With DFT-PBEsol, we obtain for Rh6CuNiAl4 [I4/mmm] (remark: doubtful: the cell and its end members may not have kept one structure) a mixing energy relative to Rh3CuAl2 and Rh3NiAl2 in the P4/mmm structure of -0.800 meV per atom.